Compound  Space group  Theory  Result
GaSbTe  Pnma  G₀W₀@r2SCAN  electron Fermi-surface complexity factor from one-shot GW 3; G₀W₀ conduction-band effective mass in the light-mass direction 0.12 m0; G0W0 electron effective mass along the heaviest direction 0.88 m0; assured electron complexity factor (G0W0) 3; assured m*_DOS,e (G₀W₀) 0.49 m0
Ag2CdSiTe2Se2  C2  G₀W₀@r2SCAN  electron Fermi-surface complexity factor from one-shot GW 0.9; G₀W₀ conduction-band effective mass in the light-mass direction 0.12 m0; G0W0 electron effective mass along the heaviest direction 0.14 m0; assured electron complexity factor (G0W0) 0.9; assured m*_DOS,e (G₀W₀) 0.12 m0
Rb3TeSe2  P-62m  G₀W₀@r2SCAN  electron Fermi-surface complexity factor from one-shot GW 47.4; G₀W₀ conduction-band effective mass in the light-mass direction 0.08 m0; assured electron complexity factor (G0W0) 29.9; assured m*_DOS,e (G₀W₀) 2.20 m0
orthorhombic AgInS2  -  G₀W₀@r2SCAN  electron Fermi-surface complexity factor from one-shot GW 0.9; G₀W₀ conduction-band effective mass in the light-mass direction 0.16 m0; G0W0 electron effective mass along the heaviest direction 0.17 m0; assured electron complexity factor (G0W0) 0.9; assured m*_DOS,e (G₀W₀) 0.16 m0